We ran r2SCAN on the (010) facet of RhGeTe in #61 (9.6 Å film) and found that its surface energy is 1.07 J m-2.
We ran LDA on the (11-20) surface of CoCu5Sn6 in R-3 (3.5 Å film) (remark: doubtful: it includes the strain energy of another functional's geometry) and found that its surface energy is 0.95 J m-2.
When the (11-20) facet of In4GaTe3Se2 in #166 (6.3 Å film) is calculated with WC (remark: doubtful: it includes the strain energy of another functional's geometry), the surface energy is 0.41 J m-2.
When the (001) facet of Hf2NiC in #63 (5.1 Å film) is calculated with MACE-MPA-0 (machine-learned potential), the surface energy is 2.29 J m-2.
We ran r2SCAN on the (010) facet of Sr4Ca3Zn2 in #12 (6.3 Å film) and found that its surface energy is 0.50 J m-2.
We ran PBEsol+D3 on the (010) facet of InGa4As4Sb in #44 (8.3 Å film) (remark: doubtful: it includes the strain energy of another functional's geometry) and found that its surface energy is 0.78 J m-2.
We ran PET-OMat-S (machine-learned potential) on the (101) surface of Cu2ZnCl4 in I-42m (9.5 Å film) and found that its surface energy is 0.07 J m-2.
We ran PET-OMat-S (machine-learned potential) on the (100) facet of VRh in #65 (8.6 Å film) and found that its surface energy is 2.60 J m-2.